First-principles data

compound & space group & system & functional & remark & result \\
\hline
Ag2Br6Pd & P-31m, trigonal & - & PBE0 & - & computed smallest direct gap 1.574 eV \\
ordered MnFeHf0.5Zr0.5Si2 & C222, orthorhombic & +5.4% shear deformation between [010] and [001] & r2SCAN & - & mean distance to the nearest neighbour 2.412 Å; shortest distance from Si to its first shell of neighbours 2.301 Å; longest distance from Si to its first shell of neighbours 2.392 Å \\
AuCu2PSe4 & I-42m & - & mTASK & - & computed band gap 0.46 eV \\
AsSbSeTe2 & C2/m & - & r2SCAN+D3(BJ) & - & mean distance from the As site to its 6 nearest neighbours 2.863 Å \\
PdAu & Cm & - & EAM (force field) & - & volume 15.9 Å³ per atom \\
In3Ru & P4_2/mnm, tetragonal & - & PET-MAD-S 1.6 (machine-learned potential) & - & volume 22.3 Å³ per atom \\
ordered Sr0.5Ca0.5O2 & C2, monoclinic & -1.5% biaxial strain parallel to (001) & HSE06 & - & computed band gap 5.10 eV \\
Ge3S5Se & R3, rhombohedral & - & r2SCAN+D3(BJ) & without LO-TO splitting & top optical phonon 388 cm⁻¹ \\
Au2Ge2La & I4/mmm, tetragonal & - & MACE-MPA-0 (machine-learned potential) & without LO-TO splitting & top optical phonon 234 cm⁻¹ \\
P3W2 & P-6m2, hexagonal & - & rev-vdW-DF2 & - & volume 15.7 Å³ per atom \\
B4Rh2Ta & Immm, orthorhombic & uniaxial strain ε = +0.75% along [001] & SevenNet-0 (machine-learned potential) & doubtful: it relaxed to a cell whose proportions differ from the given one's by over 8% & lowest optical phonon at the zone centre (negative if imaginary) -158.1 cm⁻¹ \\
dihafnium sulfide & P6_3/mmc, hexagonal & uniaxial [11-20] strain of +2.4%, laterally clamped & r2SCAN & - & lowest optical phonon at the zone centre (negative if imaginary) 76.66 cm⁻¹ \\
Ag2Al5 & C2/m & on the lattice of Co2Al5 & r2SCAN & - & mean distance to the nearest neighbour 2.602 Å; mean distance from the Ag site to its 12 nearest neighbours 2.643 Å \\
NbSi2Ti2 & P4/mbm, tetragonal & uniaxial strain ε = +1.5% along [110] & PET-OMat-S (machine-learned potential) & - & lowest optical phonon at the zone centre (negative if imaginary) 130.4 cm⁻¹ \\
Cu2GaMg & P4/mmm, tetragonal & - & PBEsol & - & elastic constant C13 90.49 GPa; elastic constant C33 107.9 GPa; elastic constant C44 62.11 GPa; Poisson's ratio (Hill average) 0.331; longitudinal speed of sound in a polycrystal 4.730 km/s; transverse speed of sound in a polycrystal 2.378 km/s \\
In6PAs5 & P-4m2 & - & PBEsol & - & shear modulus (Hill average) 26.89 GPa; Young's modulus (Hill average) 69.77 GPa; elastic constant C11 98.84 GPa; elastic constant C12 27.80 GPa; elastic constant C13 45.58 GPa; elastic constant C33 80.34 GPa \\